DFT results

At the r2SCAN meta-GGA level, substitutional Ga on the Cd site (GaCd) in tetragonal As2CdRb2Sr (#115) (1 in 4) shows an a of 4.970 Å, a lattice constant c of 8.207 Å, a mean distance between the dopant and its 4 nearest neighbours of 2.922 Å and a ΔV_atom/V_atom of 0.367 %.

According to r2SCAN meta-GGA, triclinic C8Si4TaZr3 (#1) has a DOS near E_F (about ±0.4 eV) of 0.183 states/eV per atom and an energy of mixing ΔE_mix (reference states: TaSiC2 and ZrSiC2, both in space group Cm) of -8.631 meV per atom.

According to r2SCAN meta-GGA, orthorhombic ordered In0.5Al0.5N (#33) has an average volume per atom of 12.7 Å³ per atom.

At the rMS-RPBEl level, a (001)-oriented monoclinic N3Sr2V surface (#15) (18.3 Å film) (remark: doubtful: it includes the strain energy of another functional's geometry) shows a specific surface energy of 0.83 J/m².